Al1 Ga3 P4 in P-43m, No. 215, Ce_Al defect, ordered alloy, chemical potentials referenced to the elemental phases by rev-vdW-DF2 with HSE06 band edges (remark: not checked against measurements) → midgap formation energy 1.75 eV, favoured charge state with the Fermi energy at the middle of the band gap 0.00 e